Simulation summary

Formula & Symmetry & System & Functional & Remark & Result \\
\hline
Cu4ZrMg3(10-10) surface & R-3m, No. 166 & 5.1 Å film & DFT-HSE06 & doubtful: the cells may differ in a second way, such as a distortion that only some of them made, so their differences needn't come from the stated change & near-Fermi-level density of states (DOS, window half-width ≈ 0.2 eV) 0.491 states/eV per atom \\
SrGeN2 & P21/c, No. 14 & neutral germanium interstitial (Ge_i), 32-atom cell, from the pure elements & BEEF-vdW & doubtful: it includes the strain energy of another functional's geometry & ΔE_f 4.53 eV \\
MgLa2Y & C2/m & - & r2SCAN+SOC & - & calculated band-gap energy 0.00 eV \\
WSnS4 & Pmmn & sheet, 2 layers & r2SCAN+rVV10+SOC & - & near-Fermi-level density of states (DOS, window half-width ≈ 0.2 eV) 0.257 states/eV per atom \\
Zr4V2C3N3 & P3m1 & neutral C vacancy (site 2 of 3), 36-atom cell & DFT-r2SCAN & doubtful & average nearest-neighbor outward relaxation at the defect site 0.088 Å; maximum change in position of a host atom 0.103 Å \\
IrCo2AlY2 & C2/m, No. 12 & - & SCAN+rVV10 & - & near-Fermi-level density of states (DOS, window half-width ≈ 0.4 eV) 0.924 states/eV per atom \\
AuNi3 & I4/mmm, No. 139 & - & DFT (LDA) & - & near-Fermi-level density of states (DOS, window half-width ≈ 0.4 eV) 1.564 states/eV per atom; degree of spin polarisation around E_F -51.05 %; maximum atom-resolved spin moment 0.479 Bohr magnetons \\
barium disilicide (BaSi2) & P4332, No. 212 & neutral barium interstitial (Ba_i), 24-atom cell, Si-rich & DFT (LDA) & doubtful: it includes the strain energy of another functional's geometry & ΔE_f 3.60 eV \\
Pd5Zn & P-62m & (10-10) surface, 8.2 Å film & PET-MAD-S 1.6 (machine-learned potential) & - & surface energy 1.78 J/m2 \\
Ga3InAs4 & Pm, No. 6 & mercury atom occupying a gallium lattice site (Hg_Ga) (site 1 of 3), 1 in 12 & DFT-r2SCAN & - & substitution energy 1.62 eV \\
CsRb2YI6 & R3 & Br substituting for I (site 1 of 2), 1 in 18 & RS-DDH & - & calculated largest E_g near the Fermi energy 6.100 eV; calculated energy of the lowest unoccupied state relative to the highest occupied state 6.100 eV \\
MgCdSe2 & Cm & - & DFT-r2SCAN & - & average distance d_avg from Cd to the 4 nearest atoms 2.658 Å \\
Sc4AsTe3(1 0 0) surface & I4/mmm, No. 139 & 8.5 Å film & DFT-HSE06 & - & calculated band-gap energy 0.00 eV \\
AlPt5(0 1 0) surface & Cmmm, No. 65 & 17.5 Å film & DFT (LDA) & - & near-Fermi-level density of states (DOS, window half-width ≈ 0.2 eV) 0.783 states/eV per atom \\
Al4Ga6As3NP6 & C2, No. 5 & - & PET-OMAD-S (machine-learned potential) & - & mean atomic volume 19.7 Å3/atom \\
PrAu2In & Fm-3m & (110) surface, 5.0 Å film & DFT (LDA) & - & work function 3.55 eV \\
InGa3N2As2 & Pm & neutral As interstitial, 32-atom cell, from the pure elements & PET-OMat-S (machine-learned potential) & - & ΔE_f 1.24 eV \\
HfSrBaS4 & P21/m, No. 11 & - & DFT-r2SCAN & - & calculated band-gap energy 2.88 eV \\
Co5NiAl6 & P2/m & - & SG4 & - & near-Fermi-level density of states (DOS, window half-width ≈ 0.4 eV) 0.546 states/eV per atom \\
ReMo2Se6 & Cm, No. 8 & 2D form, 2 layers & r2SCAN+SOC & - & work function 4.14 eV \\
InScS2 & P63/mmc, No. 194 & - & HSEsol & - & electron effective mass 0.40 m_e \\
Sb2SnSe5 & P1, No. 1 & - & rev-vdW-DF2 & - & mean atomic volume 32.4 Å3/atom \\
Zn2HgCdMg4Se8 & Pm, No. 6 & - & MACE-MPA-0 (machine-learned potential) & - & polycrystalline transverse sound velocity 1.966 km/s; Debye temperature from elastic constants 218.5 K \\
In6Ga2Bi & C2/m & (010) surface, 7.0 Å film & DFT (LDA) & - & work function 4.19 eV \\